crystal; space group; theory; result
triclinic K₆Cs₂₀Si₆O₂₅; P1; DFT-r2SCAN; "D_calc 4.05 g cm⁻³; ΔE vs. competing phases 36 meV per atom; cohesive energy Ec 4.13 eV atom⁻¹"
trigonal Cu₂YKP₂; P3̄m1; DFT-r2SCAN; "D_calc 4.37 g cm⁻³; ΔE vs. competing phases -25 meV per atom; cohesive energy Ec 4.12 eV atom⁻¹; electronic density of states at the Fermi level N(EF) 0.17 per eV per atom"